| Compound | Space group | Method | Computed E$_{onset}$ − E$_g$ [eV] | Optical absorption edge at 10 μm⁻¹ (direct transitions only) [eV] | α$_{dir}$(589 nm) [per μm] | Theoretical maximum power conversion efficiency of a 0.5 μm thick solar cell from direct absorption [%] |
|---|---|---|---|---|---|---|
| Th2N2Po | I4/mmm | r2SCAN shifted to the HSE06 gap | 0.15 | 2.53 | 0.89 | 18.6 |
| Ag$_2$ZrSeS$_2$ | No. 12 | r2SCAN shifted to the HSE06 gap | 0.17 | 2.21 | 4.4 | 23.5 |